| Formula | System | Functional | Remark | Segregation energy at the most favourable site relative to the corresponding bulk NiAl site, negative if bound [eV] |
|---|---|---|---|---|
| Ti substituting for Ni at the Σ5 (210)[001] symmetric tilt grain boundary in CsCl-type NiAl | 1.36 solute atoms per nm² | DFT (PBEsol) | not checked against measurements | -1.01 |